Task: estimate the DFT (r2SCAN) result for a (210)-oriented Heusler Co$_{2}$MnGe surface.
Answer: work function 4.15 eV

Q: What does DD-RSH-CAM with spin-orbit coupling give for Ba3Zn7O10 (Cmc21)?
A: The computed lowest direct band-to-band transition energy minus band gap in DD-RSH-CAM is 0.00 eV.

Q: What does r²SCAN+rVV10 give for orthorhombic ZnAlAsSe (No. 31)?
A: The G is 37 GPa and the elastic modulus is 94 GPa.

Task: estimate the r²SCAN+rVV10 result for a (100)-oriented orthorhombic InAl$_{2}$Sb$_{3}$ surface (No. 44).
Answer: γ$_{surf}$ 0.68 J/m^2

Q: What does DFT (r2SCAN) give for tetragonal RuGaAl (No. 129)?
A: The K$_{0}$ is 183 GPa.

Q: What does DFT (r2SCAN) give for tetragonal NiCu$_{2}$Al$_{6}$ (No. 139)?
A: The calculated density is 4.16 g/cm3, the E$_{hull}$ (compound itself excluded from the hull) is 27 meV/atom, the cohesive energy is 4.08 eV per atom and the electronic density of states at the Fermi level N(E$_{F}$) is 0.33 per eV per atom.

Task: estimate the a learned potential, on a structure that the potential relaxed and DFT didn't result for orthorhombic K$_{2}$LiF$_{3}$ (No. 71).
Answer: V$_{MLIP}$ (MLIP-relaxed geometry, not DFT-relaxed) 15.35 Å3/atom, MLIP formation energy (MLIP-relaxed structure, no DFT relaxation) -2.953 eV per atom and energy relative to competing phases from a machine-learning potential, on a geometry optimized with the potential but not with DFT 79 meV/atom

Task: estimate the r²SCAN+U, with Gd³⁺ and U = 5 eV result for tetragonal Gd$_{2}$Y$_{2}$O$_{4}$TeF$_{2}$ (No. 139) (U: 5, valence: 3).
Answer: top of the occupied 4f states (r2SCAN+U) -7.2 eV and position of the lowest unoccupied 4f level (r2SCAN+U) 4.5 eV

Task: estimate the DFT (r2SCAN) result for Ag2MgSiTe4 (No. 31).
Answer: lattice contribution to the thermal conductivity at room temperature, maximized over direction (Boltzmann equation, r2SCAN functional) 0.99 W/m-K

Q: What does DFT (r2SCAN) give for tetragonal KMn$_{4}$As$_{3}$ (No. 123)?
A: The V/N is 22.0 Å3/atom.

Q: What does DFT (r2SCAN) give for RbMgBO3 (P213)?
A: The magnetic moment per atom is 0.00 Bohr magnetons per atom.

Q: What does DFT (PBEsol) give for V5C4 (I4/m)?
A: The V/N is 9.6 Å3/atom.

Task: estimate the DFT (r2SCAN) result for CuZnSe2 (P-4m2).
Answer: ΔE$_{f}$ -0.50 eV per atom

Task: estimate the DFT (r2SCAN) result for orthorhombic Ag$_{2}$Al (No. 63).
Answer: width of the photon-energy interval showing hyperbolic behaviour 0.00 eV, C* value in CIELAB colour space 9, L* colour parameter 79, colour coordinate a* 9, b* -2 and lowest plasma energy ħω_p over all polarisations 7.02 eV

Q: What does Boltzmann equation in PET-MAD, on a structure that the potential relaxed and DFT didn't give for monoclinic Cu$_{2}$SnO$_{3}$ (No. 8) (temperature: 300)?
A: The orientationally averaged κ$_{ph}$ at room temperature from the BTE with MLIP force constants is 2.67 W/m-K, the lattice contribution to the thermal conductivity at room temperature, maximum over all directions (Boltzmann transport, machine-learnt potential) is 4.20 W/m-K, the LTC in the most thermally resistive direction at room temperature from the phonon Boltzmann equation with MLIP force constants is 1.54 W/m-K, the lattice thermal conductivity anisotropy ratio κ$_{max}$/κ$_{min}$ at room temperature (BTE, machine-learned potential) is 2.73, the direction-averaged LTC in the isotopically pure limit at room temperature (MLP-based phonon BTE) is 2.68 W/m-K and the phonon ⟨Γ/ω⟩ at room temperature (MLIP, BTE) is 3.13 %.

Task: estimate the DFT (PBEsol) result for cubic LiCu$_{12}$Al$_{16}$ (No. 217).
Answer: ΔE$_{f}$ -0.14 eV per atom